Calculated properties

When the neutral Fe vacancy in cubic Al1 Fe1 Ni1 Ti1 (space group F$\bar{4}$3m) (32-atom cell) is calculated with DFT-r2SCAN (remark: doubtful), the density of electronic states g(E) within roughly 0.4 eV on either side of the Fermi level is 0.452 states/eV per atom, the spin polarization near E$_{F}$ is 31.97 %, the total spin moment per cell is 5.982 μB and the largest on-site spin moment is 1.327 μB. When Ag at the Sb position (3-fold site) in monoclinic As1 S2 Sb2 (space group C2/m) (1 in 12) is calculated with rVV10, the density of electronic states g(E) within roughly 0.4 eV on either side of the Fermi level is 0.163 states/eV per atom. We ran optB88-vdW on pyrite-type PdSe$_{2}$ and found that its density of electronic states g(E) within roughly 0.4 eV on either side of the Fermi level is 0.573 states/eV per atom. When GeSi6C6Sn (space group Cm) is calculated with OFR2, the density of electronic states g(E) within roughly 0.4 eV on either side of the Fermi level is 0.077 states/eV per atom. We ran DFT-HSE06 on trigonal Pd1 Tl1 Y1 (space group P31m) and found that its density of electronic states g(E) within roughly 0.4 eV on either side of the Fermi level is 0.503 states/eV per atom. We ran DFT-PBEsol on monoclinic B1 Ti2 (space group C2/m) and found that its density of electronic states g(E) within roughly 0.4 eV on either side of the Fermi level is 0.767 states/eV per atom, its polycrystalline shear modulus in the Voigt-Reuss-Hill approximation is 98.75 GPa, its VRH-averaged elastic modulus E is 245.7 GPa, its ν (Hill average) is 0.244, its aggregate compressional wave velocity V$_{P}$ is 7.913 km/s and its isotropic aggregate V$_{S}$ is 4.607 km/s. We ran DFT-HSE06 on neutral interstitial N in tetragonal Mg2 Pd9 Ta1 (space group P4/mmm) (24-atom cell) and found that its density of electronic states g(E) within roughly 0.4 eV on either side of the Fermi level is 0.365 states/eV per atom. When Pb at the Zr position in trigonal C1 N2 Nb2 Zr1 (space group P$\bar{3}$m1) (1 in 4) is calculated with optB86b-vdW, the density of electronic states g(E) within roughly 0.4 eV on either side of the Fermi level is 0.355 states/eV per atom. When a neutral V interstitial in W3VS5Se3 (space group P3m1) (36-atom cell) is calculated with rVV10, the density of electronic states g(E) within roughly 0.4 eV on either side of the Fermi level is 0.302 states/eV per atom, the spin polarization near E$_{F}$ is 1.57 %, the total spin moment per cell is 1.731 μB and the largest on-site spin moment is 1.646 μB. When NiPt3Si4Ge4 (space group P4/mmm) is calculated with r2SCAN+rVV10, the density of electronic states g(E) within roughly 0.4 eV on either side of the Fermi level is 0.322 states/eV per atom. We ran optB88-vdW on Ni at the Au position (site 1 of 3) in orthorhombic Au5 Cu3 (space group Cmmm) (1 in 20) and found that its density of electronic states g(E) within roughly 0.4 eV on either side of the Fermi level is 0.319 states/eV per atom. We ran r2SCAN+SOC on HfZr3V4C6N2 (space group Pm) (remark: doubtful: the cells may differ in a second way, such as a distortion that only some of them made, so their differences needn't come from the stated change) and found that its density of electronic states g(E) within roughly 0.4 eV on either side of the Fermi level is 0.400 states/eV per atom. When neutral interstitial H in tetragonal Au1 In4 Ni1 (space group P4/mmm) (24-atom cell) is calculated with DFT-r2SCAN, the density of electronic states g(E) within roughly 0.4 eV on either side of the Fermi level is 0.346 states/eV per atom. When Mg8In (space group I4/mmm) is calculated with OFR2, the density of electronic states g(E) within roughly 0.4 eV on either side of the Fermi level is 0.397 states/eV per atom. We ran DFT-HSE06 on Mn at the Nb position in cubic Fe4 Nb1 Rh1 (space group F$\bar{4}$3m) (1 in 4) and found that its density of electronic states g(E) within roughly 0.4 eV on either side of the Fermi level is 0.514 states/eV per atom, its spin polarization near E$_{F}$ is -28.04 %, its total spin moment per cell is 51.94 μB and its largest on-site spin moment is 4.239 μB. When In at the Ir position in tetragonal Ag3 Co3 Cu1 Ir1 (space group P$\bar{4}$m2) (1 in 4) is calculated with DFT-PBEsol, the density of electronic states g(E) within roughly 0.4 eV on either side of the Fermi level is 1.017 states/eV per atom, the spin polarization near E$_{F}$ is -64.98 %, the total spin moment per cell is 22.53 μB and the largest on-site spin moment is 1.802 μB.